Calculated properties

trigonal Ge₂As₂Te₅ in #164, Pd at the Ge position (Pd(Ge)), on 1 of 8 sublattice sites
functional: r2SCAN+rVV10
a-axis lattice constant: 4.079 Å
c lattice constant: 16.64 Å
avg. dopant–NN distance (6 neighbors): 2.821 Å
relative change in volume per atom: -2.839 %

monoclinic CuPd₇Ag₁₀ in #8, pair in the middle configuration
functional: optB88-vdW
remark: doubtful: it includes the strain energy of another functional's geometry
defect–defect interaction energy (negative if attractive): 0.071 eV

Na2LiRhCl6 in R3, neutral Na vacancy (site 1 of 2), 30-atom cell, from the pure elements
functional: r²SCAN
formation energy: 4.36 eV

monoclinic ordered Sn₀.₅Si₃.₅C in #8, neutral Li in an interstitial position (Liᵢ), 30 atoms per supercell, pure elements as reference
functional: r²SCAN
formation energy: 0.32 eV

MgNi5P2 in Immm
functional: SevenNet-0 (machine-learned potential)
formation energy: -0.49 eV/atom

A15 trichromium silicide, In at the Si position (In(Si)), on 1 of 8 sublattice sites
functional: r²SCAN
a-axis lattice constant: 4.509 Å
avg. dopant–NN distance (12 neighbors): 2.617 Å
relative change in volume per atom: 2.491 %

tetragonal La₆AlBi in #123, neutral vacant La site (Va(La)) (next to 4 Bi and 8 La), 32-atom supercell
functional: MS-B86bl
DOS within ~0.4 eV of E_F: 1.218 states/eV per atom

HgZn5S6 in P3m1, neutral Zn vacancy (site 1 of 5), 36-atom cell, from the pure elements
functional: PET-OMAD-S+D3(BJ) (machine-learned potential)
formation energy: 4.07 eV

MgCuVO4 in Cmcm, Ge substituting for V, 1 in 6
functional: PBEsol
M_tot per cell: 1 μ_B
max. atomic spin moment m_s: 0.190 μ_B

monoclinic ordered Hf₀.₇₅Zr₀.₂₅S₁.₇₅Se₀.₂₅ in #6, Pt at the Hf position (Pt(Hf)) (site 2 of 3), on 1 of 6 sublattice sites
functional: HSE06+D3(BJ)
remark: doubtful: it includes the strain energy of another functional's geometry
substitutional energy: 5.05 eV

monoclinic TaMoSe₃Te in #8
functional: rVV10
cell volume per atom: 23.6 A^3/atom

tetragonal CaRhCoP₂ in #119, (100) surface plane, slab thickness = 3.9 Å
functional: PET-OMat-S (machine-learned potential)
specific surface energy: 1.13 J m-2

Sr2VN3 in C2/c, Ti substituting for V, 1 in 4
functional: MACE-MPA-0 (machine-learned potential)
substitutional energy: 0.14 eV

Zr3In2Al in P4/mmm, neutral Al-on-Zr antisite (next to 8 In and 4 Zr), 24-atom cell, from the pure elements
functional: PET-OMat-S (machine-learned potential)
formation energy: 0.44 eV

trigonal Y₃PtGa₃Sn₂ in #157, neutral C in an interstitial position (Cᵢ), 27 atoms per supercell, pure elements as reference
functional: r²SCAN
formation energy: 1.45 eV

monoclinic Sc₆Sb₅Se in #12, (010) surface plane, slab thickness = 6.1 Å
functional: r²SCAN
electron work function: 4.25 eV

orthorhombic V₃Co₄Ga in #69
functional: r²SCAN
mass per unit volume: 8.001 g/cm^3
average nearest-neighbor distance: 2.456 Å
mean interatomic distance between vanadium and its 8 nearest neighbouring atoms: 2.489 Å

monoclinic ordered Cd₀.₂₅Zn₀.₁₂₅Hg₀.₆₂₅S₀.₂₅Te₀.₇₅ in #8
functional: SevenNet-0 (machine-learned potential)
transverse acoustic velocity v_T in polycrystalline form: 1.179 km/s
elastic-constant Debye temperature T_D: 123.3 K

tetragonal LaCo₄B₄ in #86
functional: r2SCAN+SOC
DOS within ~0.4 eV of E_F: 0.507 states/eV per atom

rhombohedral PtNiF₂ in #166
functional: r²SCAN
max. atomic spin moment m_s: 1.710 μ_B

tetragonal ordered CdS₀.₄Se₀.₆ in #119, (100) surface plane, slab thickness = 4.2 Å
functional: SCAN+rVV10
ionisation energy: 5.97 eV

orthorhombic distrontium cerium oxide in #55, (010) surface plane, slab thickness = 5.1 Å
functional: HISS+SOC
computed minimum direct band gap: 4.609 eV

tetragonal ordered InP₀.₂₅As₀.₂₅Sb₀.₅ in #115, neutral As-on-P antisite (As(P)), 32-atom supercell
functional: r²SCAN
average nearest-neighbor outward relaxation at the defect site: 0.061 Å
max. displacement of host atoms: 0.061 Å

orthorhombic MgAg₂TeSe₄ in #74, (110) surface plane, slab thickness = 5.6 Å
functional: BLYP
computed minimum direct band gap: 0.982 eV

tetragonal Ca₂Cu₄SiAs₃ in #115
functional: r²SCAN
a-axis lattice constant: 4.068 Å
c lattice constant: 10.33 Å
mass per unit volume: 5.705 g/cm^3
average nearest-neighbor distance: 2.555 Å
mean interatomic distance between silicon and its 4 nearest neighbouring atoms: 2.449 Å

GaGeS3 in P-31m
functional: M06-SX
median optical transition energy: 6.501 eV

Mg3TiTa3N8 in R-3m, neutral Ta-on-Mg antisite, 30-atom cell, from the pure elements
functional: r2SCAN+SOC
formation energy: -0.35 eV

rhombohedral NbMoSe₄ in #160
functional: LDA
DOS within ~0.4 eV of E_F: 0.408 states/eV per atom

MgAg5 in Amm2
functional: BLYP
DOS within ~0.4 eV of E_F: 0.270 states/eV per atom

Ag3Zn4Al4 in P-1, (100) surface, 14.1 Å film
functional: HSE06
DOS within ~0.2 eV of E_F: 0.248 states/eV per atom

rhombohedral cadmium(II) oxide in #160, F at the O position (F(O)) (site 1 of 3), on 1 of 12 sublattice sites
functional: r²SCAN
a-axis lattice constant: 3.633 Å
c lattice constant: 26.05 Å
avg. dopant–NN distance (4 neighbors): 2.354 Å
relative change in volume per atom: 1.527 %

alpha-Sn in Fd-3m, Nb substituting for Sn, 6.25% Nb
functional: optB88-vdW
DOS within ~0.4 eV of E_F: 0.440 states/eV per atom